| Formula | System | Functional | Remark | Areal density of contacts between scandium in the film and rhenium in the electrode [per nm²] | Shortest Sc(film)–Re(electrode) distance [Å] | avg. contact length, film Sc to electrode Re [Å] |
|---|---|---|---|---|---|---|
| a shorted capacitor of wurtzite Ga0.67Sc0.33N (0001) between Re(0001) electrodes | 8 cation planes thick, ordered alloy with zigzag chains of the rarer cation, hcp Re strained to fit the film, single domain, at the interface that the polarization points away from | r2SCAN+rVV10 | not checked against measurements; an interface reacted | 10.6 | 2.93 | 2.99 |